Simulation summary

With HISS, we obtain for Ti4N [Pm-3m] an electronic DOS in a window of about ±0.4 eV centered on the Fermi energy of 0.672 states/eV per atom.
Calculations on the (100) surface of BaAu4As2 [C2/m] (12.0 Å film) with HISS yield an electron work function of 4.0 eV.
With PBEsol, we obtain for the (010) facet of PbInBa2P [P21/m] (7.1-Å-thick slab) an electron work function of 3.5 eV.
With HSE12s, we obtain for the (11-20) facet of AlAgY [P-6m2] (4.6-Å-thick slab) (remark: doubtful: it includes the strain energy of another functional's geometry) a surface energy γ of 1.3 J/m^2.
Calculations on a (100) film of HfWTi2O8 (about 10 Å thick ({100} on the underlying tetragonal axes), with S for the outermost O) with HSE06 (remark: doubtful) yield an electron affinity of 5.6 eV.
With EAM (force field), we obtain for AlPt2Co3 [P4/mmm] an average volume per atom of 13 Å3/atom.
With r2SCAN, we obtain for a substitutional Ru impurity at the Ga site in Heusler GaMnCo2 (1 in every 8 substituted) an electronic DOS in a window of about ±0.4 eV centered on the Fermi energy of 0.764 states/eV per atom, a spin polarization near the Fermi level of 5.58 %, a total magnetization of the cell of 40.06 Bohr magnetons and a maximum spin magnetic moment on a single atom of 3.141 Bohr magnetons.
Calculations on a (101) slab of W2Ca3N6 (thickness ≈ 8 Å, indices referred to the ordered cell, As substituted for the outermost N) with HSE06 yield an ionization energy of 5.3 eV.
Calculations on Ga substituting for Al in Y3AlN [Pm-3m] (1 in 7) with HSE06 yield an electronic DOS in a window of about ±0.4 eV centered on the Fermi energy of 0.343 states/eV per atom.
With r2SCAN, we obtain for the (010) facet of AgBaSbSe3 [P21/m] (4.2-Å-thick slab) a theoretical E_g of 1.9 eV.
With HSE06, we obtain for the (110) facet of TaHfVC3 [I4mm] (4.4-Å-thick slab) a theoretical E_g of 0.0 eV.
Calculations on the (100) facet of In2AgNaTe4 [I-42m] (16.0-Å-thick slab) with r2SCAN yield a surface energy γ of 0.5 J/m^2.
Calculations on a substitutional Si impurity at the Sn site in SnGe5 [P21/m] (1 in every 8 substituted) with MACE-MPA-0 (machine-learned potential) yield an energy of substitution of -0.1 eV.
With HSE06, we obtain for PtCu6 [R-3] an electronic DOS in a window of about ±0.4 eV centered on the Fermi energy of 0.232 states/eV per atom.
With vdW-DF2, we obtain for Ge substituting for Si (5-fold site) in SrCuSi3 [I4mm] (1 in 27) an energy of substitution of -0.1 eV.
Calculations on neutral antisite Se on the Hg sublattice (site 5 of 6) in ZnHg6Se3Te4 [Cm] (pure-element reservoirs, 42-atom supercell) with PBEsol yield a formation enthalpy of 1.4 eV.